Calculated properties

PET-OMat-S (machine-learned potential) predicts that Co<sub>2</sub>WSi<sub>2</sub> (No. 139) has a shear modulus (Hill average) of 84.16 GPa, a Young's modulus (Hill average) of 223.8 GPa, an elastic constant C11 of 316.7 GPa, an elastic constant C12 of 182.8 GPa, an elastic constant C13 of 152.3 GPa and an elastic constant C33 of 362.1 GPa.